Calculated properties

| compound | symmetry | system | functional | remark | result |
|---|---|---|---|---|---|
| ZrTaOs(121) | Imma, #74 | - | DFT-r2SCAN | - | work function 3.96 eV |
| CdZn2Te3 | Cc, #9 | face: (0 1 0), atoms: as cut | a search for surface states (r2SCAN+rVV10) | - | calculated energy gap at the crystal face 1.27 eV |
| WTe7S8O32 | P1 | - | DFT-r2SCAN | - | enthalpy of formation -1.10 eV/atom |
| Mg8Cd23SiSe32 | P-42m, #111 | - | HSEsol | - | calculated band gap 0.79 eV |
| ZnAlSbTe(001) | Pmm2, #25 | - | r2SCAN+rVV10 | may be polar | γ_surf 0.66 J/m^2 |
| SrTe2 | I4/mcm, #140 | - | rev-vdW-DF2 | - | enthalpy of formation -1.17 eV/atom |
| Hf4ZrN4 | I4/m, #87 | - | DFT-r2SCAN | - | shear modulus 128 GPa; E 326 GPa |
| Hf15TcO32 | Cm, #8 | - | DFT-HSE06 | - | calculated band gap 3.10 eV |
| ThRhGa | P-62m, #189 | - | DFT-r2SCAN | - | mass density 11.02 g cm⁻³; energy above the convex hull of competing phases -56 meV/atom; cohesion energy 5.69 eV/atom; density of states at the Fermi energy 0.59 per eV per atom |
| MgBeTe2 | I-42d, #122 | - | DFT-HSE06 | - | calculated band gap 2.89 eV |
| Pd16B3 | C2/c | - | DFT-r2SCAN | - | shear modulus 44 GPa; E 123 GPa |
| CuCd2InS4 | Cm, #8 | - | DFT-HSE06 | - | calculated minimum direct energy gap 1.11 eV; calculated E_g (with SOC) 1.09 eV; mass density 4.68 g cm⁻³; energy above the convex hull of competing phases 33 meV/atom |